Crystal  Case  Theory  Shortest bond from adsorbate Cl to surface Se [Å]  Maximum change in Cl–Cl bond length upon adsorption [Å]
Cl2 on a free-standing WSe2 monolayer  coverage 0.66 × 10¹⁴ cm⁻², molecular state  r2SCAN+rVV10  2.83  0.063